Simulation summary

zinc-blende ZnSe (space group F-43m), Li on Zn's site next to a vacancy of Se, charge -1 | r²SCAN (remark: such values missed their lab check, which had only other elements) | initial-state Zn 2p BE shift vs. the perfect crystal (avg. of 3 atoms, 2.6 Å from defect center): -0.10 eV | initial-state Se 3d BE shift vs. the perfect crystal (avg. of 3 atoms, 3.1 Å from defect center): -0.78 eV | initial-state Se 3d BE shift vs. the perfect crystal (avg. of 6 atoms, 4.0 Å from defect center): -0.32 eV | initial-state Zn 2p BE shift vs. the perfect crystal (avg. of 5 atoms, 4.2 Å from defect center): -0.40 eV | initial-state Se 3d BE shift vs. the perfect crystal (avg. of 3 atoms, 5.0 Å from defect center): -0.29 eV
wurtzite ZnO, complex formed by Al substituting for Zn and Cu substituting for Zn, charge state 0 | r²SCAN (remark: such values missed their lab check, which had only other elements) | initial-state Zn 2p core-level binding energy shift relative to the pristine crystal for an atom 4.3 Å from the defect center: 0.24 eV | initial-state Zn 2p BE shift vs. the perfect crystal (avg. of 2 atoms, 4.4 Å from defect center): 0.23 eV | initial-state Zn 2p core-level binding energy shift relative to the pristine crystal for an atom 4.7 Å from the defect center: -0.08 eV